Formula	Space group	Case	Method	Remark	Minimum nearest-neighbour distance [angstrom]
ScGaAl2N4	Cm	-	DFT (PBE)	-	1.889
LiAg3Br4	C2/m	-	DFT (PBE)	-	2.821
Co2AgCu2	C2/m	-	DFT (PBEsol)	-	2.470
rock-salt LiCl	Fm-3m	(001) surface, 12.7 Å film	DFT (PBEsol)	doubtful	2.438